Calculated properties

SnGeS2, sheet by PBEsol → electron affinity 3.94 eV